First-principles data

| Crystal | Space group | System | Functional | Remark | Result | measured |
|---|---|---|---|---|---|---|
| Hf1 O2 | Pca2_1, #29 | (100)-oriented surface, 5.3 Å film | PW91 | doubtful: the cells may differ in a second way, such as a distortion that only some of them made, so their differences needn't come from the stated change | surface energy σ 1.24 J m⁻² | - |
| Al1 As2 B1 | R3m, #160 | neutral antisite As on the Al sublattice (AsAl), 28-atom cell, from the pure elements | PBE | doubtful: it includes the strain energy of another functional's geometry | energy of formation 2.19 eV | - |
| C3 Hf2 Zr1 | P2/m, #10 | - | rSCAN | - | electronic density of states near the Fermi level (within about 0.4 eV) 0.125 states/eV per atom | - |
| B1 PbS | - | (001)-oriented surface, 12.0 Å film | r²SCAN | - | electron affinity 2.98 eV | PbS (Fm-3m): electron affinity = 4.6 eV (300 K) |
| CdInAlS4 | R3m | sheet, 2 layers | LDA | doubtful | valence band maximum below the vacuum level 5.32 eV | - |
| C1 N2 Nb2 W1 | Amm2, #38 | neutral Nb vacancy defect (VNb) (next to 2 C and 4 N), 30-atom cell | PBEsol | - | electronic density of states near the Fermi level (within about 0.4 eV) 0.232 states/eV per atom | - |
| Mo1 Ta1 W1 | I4mm, #107 | (110)-oriented surface, 11.2 Å film | PBE | - | electronic density of states near the Fermi level (within about 0.2 eV) 0.711 states/eV per atom | - |
| Al3 N4 Y1 | I4/mmm, #139 | - | MACE-MPA-0+D3(BJ) (machine-learned potential) | - | E_form -1.20 eV/atom | - |
| PtCu2 | I4/mmm | (100) surface, 6.9 Å film | PET-OMat-S (machine-learned potential) | - | surface energy σ 1.81 J m⁻² | - |
| S3 Te1 W2 | P3m1, #156 | neutral S vacancy defect (VS) (site 2 of 3), 24-atom cell, from the pure elements | PET-OMat-S+D3(BJ) (machine-learned potential) | - | energy of formation 3.78 eV | - |
| In3NAsSb | P3m1 | - | PBE | - | mean atomic volume 26.8 Å³/atom | - |
| Hf2Ti7 | Amm2 | - | PBE | - | electronic density of states near the Fermi level (within about 0.2 eV) 0.912 states/eV per atom | - |
| Ga2TeSe | P-3m1 | sheet, 2 layers | r²SCAN+D3(BJ) | - | electron affinity 3.77 eV | - |
| Al2 Cd1 | - | film with its surfaces parallel to the (100) planes, about 9 Å thick ({110} on the underlying cubic axes), with Sn for the outermost Cd | PBE | doubtful | electronic density of states near the Fermi level (within about 0.2 eV) 0.518 states/eV per atom | - |
| FeNiB2 | Pmc21 | - | LDA | doubtful | electronic density of states near the Fermi level (within about 0.2 eV) 0.230 states/eV per atom | - |
| O2 Sn1 | P3_121, #152 | (0001)-oriented surface, 10.6 Å film | r²SCAN | - | surface energy σ 0.67 J m⁻² | - |
| Ge1 O4 V1 | Cmmm, #65 | (100)-oriented surface, 9.5 Å film | PBEsol | - | surface energy σ 1.09 J m⁻² | - |
| Bi3Se4 | R-3m | sheet, 2 layers | PBE+D3(BJ) | - | cleavage energy 0.40 J m⁻² | - |
| C14 HfAl2 | P6_3/mmc, #194 | - | r²SCAN+rVV10 | doubtful: the average over energy may be far from the value at the Fermi level itself, and can even change the other way | electronic density of states near the Fermi level (within about 0.4 eV) 0.317 states/eV per atom | - |
| 3R-MoSe2 | - | two-dimensional crystal, 4 layers | TPSS | - | average electron effective mass 0.65 m0 | - |
| HfZr2TiO8 | I-4 | neutral O vacancy (4-fold site), 24-atom cell | PBE | - | maximum host-atom displacement 0.176 Å | - |
| Ca1 Co4 Si4 Zr1 | C2/m, #12 | (010)-oriented surface, 7.6 Å film | PBEsol | - | mean nearest-neighbour distance 2.337 Å; film thickness (nucleus to nucleus) 6.128 Å; min. internuclear distance 2.177 Å | - |
| Ca1 Cd1 H4 O4 | P2/m, #10 | two-dimensional crystal, 1 layer | PBE+D3(BJ) | - | electron affinity 1.72 eV | - |
| Sn3Si3N8 | Pm | neutral Xe interstitial, 28-atom cell, from the pure elements | r²SCAN | - | energy of formation 4.17 eV | - |
| Pt1 S1 Se1 | C2/m, #12 | neutral Se vacancy defect (VSe), 36-atom cell, from the pure elements | PET-MAD-S 1.6 (machine-learned potential) | doubtful: it includes the strain energy of another functional's geometry | energy of formation 1.80 eV | - |
| Al1 Ga1 In1 Sb3 | Pm, #6 | - | r²SCAN | - | crystallographic density D_x 5.133 g/cc; mean nearest-neighbour distance 2.691 Å; a-axis lattice constant 7.704 Å; length of lattice vector b 4.448 Å; lattice constant c 10.89 Å; conventional unit-cell parameter β 90.01 ° | - |
| hexagonal YSi2 | - | - | AM05 | - | electronic density of states near the Fermi level (within about 0.4 eV) 0.521 states/eV per atom | - |
| Pd1 Pt1 Si2 | Pmn2_1, #31 | (100)-oriented surface, 5.3 Å film | PBE | - | workfunction 4.60 eV | - |
| HfVO4 | Cmmm | (010) surface, 13.3 Å film | PBE | - | mean nearest-neighbour distance 1.940 Å; film thickness (nucleus to nucleus) 12.50 Å; min. internuclear distance 1.829 Å | - |
| Nb1 O8 Ta1 Y2 | C2, #5 | Ba atom occupying an Y lattice site (BaY) (site 2 of 2), 1 in 4 | PBE | doubtful | net magnetic moment of the simulation cell (spin only) 0.998 μ_B | - |
| Y3InGa3AlN8 | C222 | - | SevenNet-l3i5+D3(BJ) (machine-learned potential) | - | max. Γ phonon freq. (computed cell) 669.2 1/cm | - |
| Sb2 Se1 Te2 | R3m, #160 | two-dimensional crystal, 3 layers | PBE+D3(BJ) | - | cleavage energy 0.54 J m⁻² | - |